DFT results

the gas-phase reaction Sc(acac)3 → Sc(acac)2(CH3) + CH3C(O)CHCO, acac: acetylacetonate | PBE0-D3(BJ)//ωB97M-V (remark: the same calculation in ωB97M-V missed its lab check on main-group barriers; the saddle lies below the separated products; a bond opens before this saddle, over an unknown barrier) | Eyring activation enthalpy at 298 K (single step) 310.8 kJ mol⁻¹
gas-phase reaction Ru(chd)(CO)2 + SiH3OH → RuH(OSiH3)(chd)(CO)2, second reactant: a molecular model of a lone silanol, in its smallest model; surface modeled: silica; chd: 1,3-cyclohexadiene | PBE0-D3(BJ)//ωB97X-D3(BJ) (remark: not checked against measurements) | activation enthalpy at 298 K relative to the separated reactants on the singlet surface 79.1 kJ mol⁻¹
gas-phase ligand-exchange reaction MoO2I2 + Zn(C2H5)2 → MoO2(C2H5)I + Zn(C2H5)I | PW6B95-D3(BJ)//ωB97X-D3(BJ) (remark: not checked against measurements) | activation enthalpy at 298 K relative to the separated reactants on the singlet surface -5.9 kJ mol⁻¹
gas-phase reaction AsH2(CF3) → AsH + CHF3 | PBE0-D3(BJ) (remark: not checked against measurements; the products need a change of spin) | one-step enthalpy of the transition state relative to the reactants at 298 K 247.1 kJ mol⁻¹ | ΔS^‡ for one step at 298 K, 1 bar 6 J/(mol K)
gas-phase reaction GaCl2(NEtMe) → GaCl2(NHMe) + C2H4 | ωB97M(2)//PBE0-D3(BJ) (remark: not checked against measurements) | one-step enthalpy of the transition state relative to the reactants at 298 K 309.1 kJ mol⁻¹
gas-phase silyl group transfer between InCl3 and SiH4 producing In(SiH3)Cl2 and HCl | PBE0-D3(BJ)//ωB97X-D3(BJ) (remark: not checked against measurements) | activation enthalpy at 298 K relative to the separated reactants on the singlet surface 114.2 kJ mol⁻¹
gas-phase reaction CH2C(OH)CHCO → CH2CCCO + H2O | ωB97M-V//PBE0-D3(BJ) (remark: this method missed its lab check on main-group barriers) | Eyring activation enthalpy at 298 K (single step) 266.9 kJ mol⁻¹
gas-phase reaction AlH2(Me-amd) → AlH + HMe-amd, HMe-amd: N,N'-dimethylacetamidine, Me-amd: N,N'-dimethylacetamidinate | CCSD(T)//PBE0-D3(BJ) (remark: the same calculation in ωB97M-V missed its lab check on main-group barriers; the saddle lies below the separated products; a bond opens before this saddle, over an unknown barrier) | Eyring activation enthalpy at 298 K (single step) 265.6 kJ mol⁻¹
gas-phase reaction AlH2(MeCp) → AlH + cyclo[C(CH3)CHCH2CHCH] | ωB97M(2)//PBE0-D3(BJ) (remark: the same calculation in ωB97M-V missed its lab check on main-group barriers; a bond opens before this saddle, over an unknown barrier) | Eyring activation enthalpy at 298 K (single step) 213.6 kJ mol⁻¹
gas-phase reaction BBr3 + H2S → BBr2(SH) + HBr | r2SCAN-D4//PBE0-D3(BJ) (remark: not checked against measurements; the barrier from the reactants' complex may be much higher) | one-step activation enthalpy at 298 K relative to the separated reactants 49.7 kJ mol⁻¹
gas-phase reaction SbH2(vinyl) → SbH3 + C2H2 | ωB97M(2)//PBE0-D3(BJ) (remark: not checked against measurements) | one-step enthalpy of the transition state relative to the reactants at 298 K 318.3 kJ mol⁻¹
AlF2 + CH3F abstraction channel of the gas-phase AlF3 + CH3 reaction | PBE0-D3(BJ)//ωB97X-D3(BJ) (remark: the same calculation in ωB97M-V missed its lab check on activation energies) | activation enthalpy ΔH‡ at 298 K for the doublet pathway from isolated reactants 176.4 kJ mol⁻¹